Compound & Symmetry & Method & Magnetization M [μB/atom] \\
\hline
VCu7 & Fm-3m & HSE06 & 0.4 \\